First-principles data

According to DFT (PBEsol), rhombohedral WMoO₃ [R3c, no. 161] has a polycrystalline shear modulus in the Voigt-Reuss-Hill approximation of 179.1 GPa, a VRH-averaged elastic modulus E of 449.5 GPa, an ω_max(Γ) of the simulation cell of 729.0 cm-1, a Mo₂O₃–W₂O₃ mixing energy (R3̄c endmembers as reference) of -11.11 meV/atom, a ν (Hill average) of 0.255 and an aggregate compressional wave velocity VP of 7.210 km s⁻¹.
According to PET-OMAD-S (machine-learned potential), monoclinic Ga₆Sr₅Ba [Cm, no. 8] has a polycrystalline shear modulus in the Voigt-Reuss-Hill approximation of 26.20 GPa, a VRH-averaged elastic modulus E of 58.91 GPa, an ω_max(Γ) of the simulation cell of 232.4 cm-1, a BaGa–SrGa mixing energy (R3̄m endmembers as reference) of 0.250 meV/atom, a ν (Hill average) of 0.124 and an aggregate compressional wave velocity VP of 3.897 km s⁻¹.